Simulation summary

When a Ga atom (bonded to 4 O; 2.67 Å from the defect) at an O vacancy (charge +2; the missing O was bonded to 1 Ga and 2 Zn; nearest metals Zn at 2.2 Å, Zn at 2.4 Å, Ga at 2.5 Å, Ga at 2.7 Å and Ga at 2.7 Å) in melt-quenched amorphous InGaZnO4 (quench rate 270 K/ps) is calculated with DFT-r2SCAN (remark: such values missed their lab check; a learned potential made the glass; includes a lasting rearrangement of the glass), the ⁷¹Ga quadrupole coupling constant (C_Q) is -23.0 MHz and the η (EFG) is 0.73.